First-principles data

compound & system & method & mean length of the bonds between the germanium adatom and neighbouring substrate atoms [Å] & mean germanium–host bond length with germanium in the outermost layer [Å] \\
\hline
clean Si(001)-2x1 with its in-plane lattice constant changed by −3.0% & reaction Ge (adatom) + Si (top layer) → Ge (top layer) + Si (adatom) (incorporation of an adatom), 2.22 nm² cell & r2SCAN+rVV10 & 2.46 & 2.44 \\